DFT results

Ca1 Cu1 La1 Pd1 [Amm2] was studied in r²SCAN, where its DOS near EF (about ±0.4 eV) equals 0.648 states/eV per atom.

Within HSE06, La1 Ni10 Sc1 [Pmmm] is found to have a DOS near EF (about ±0.4 eV) of 0.312 states/eV per atom, an electron spin polarization in an energy window around EF of -17.27 % and a largest single-site spin moment (m_max) of 0.882 μ_B.

Rh4 Y3 Zr1 [P4/mmm] was studied in PBEsol, where its DOS near EF (about ±0.4 eV) equals 0.602 states/eV per atom.

Within MVS, Ru2IrCo4 [Cm] is found to have a DOS near EF (about ±0.4 eV) of 1.092 states/eV per atom, an electron spin polarization in an energy window around EF of -35.80 % and a largest single-site spin moment (m_max) of 1.966 μ_B.

Cu substituting for Co (next to 4 Co, 2 Ir and 6 Ni) in IrCo6Ni5 [Cmmm] (1 in 18) was studied in PBEsol, where its DOS near EF (about ±0.4 eV) equals 1.205 states/eV per atom, its electron spin polarization in an energy window around EF equals -49.53 %, its total magnetization of the cell equals 39.38 μ_B and its largest single-site spin moment (m_max) equals 1.716 μ_B.

Bi2 Sb1 Te4 [Imma] was studied in r²SCAN, where its DOS near EF (about ±0.4 eV) equals 0.363 states/eV per atom and its mixing energy relative to Bi3Te4 and Sb3Te4 in the Cmmm structure equals -2.732 meV per atom.

The neutral selenium self-interstitial in Na1 Se8 Ti5 [C2/m] (28-atom simulation cell) was studied in rev-vdW-DF2, where its DOS near EF (about ±0.4 eV) equals 0.677 states/eV per atom.

Within r²SCAN, HfCoPtIn [R3m] is found to have a DOS near EF (about ±0.4 eV) of 0.267 states/eV per atom and a largest single-site spin moment (m_max) of 1.704 μ_B.

Within HSE06, B4 Mn1 Ta1 [P6/mmm] is found to have a DOS near EF (about ±0.4 eV) of 0.216 states/eV per atom and a largest single-site spin moment (m_max) of 3.510 μ_B.

Within HSE06, lead at the palladium position in Pd2 Se6 Te1 [P-31m] (substitution level 1/6) is found to have a DOS near EF (about ±0.4 eV) of 0.309 states/eV per atom.

Ir1 Sr2 Zn7 [P-4m2] was studied in SG4, where its DOS near EF (about ±0.4 eV) equals 0.472 states/eV per atom.

La1 O4 Sr1 [C2/m] was studied in HSE06 (remark: doubtful: this method may have relaxed the cell to another structure than the given one), where its DOS near EF (about ±0.4 eV) equals 0.260 states/eV per atom.